Simulation summary

With hybrid DFT (HSE06), we obtain for V$_2$Ba$_2$TlCsO$_8$ (P3, No. 143) a theoretical band-gap energy of 4.74 eV.
With hybrid DFT (HSE06), we obtain for Ga$_9$Sb$_{13}$ (Amm2, No. 38) a theoretical band-gap energy of 0.76 eV.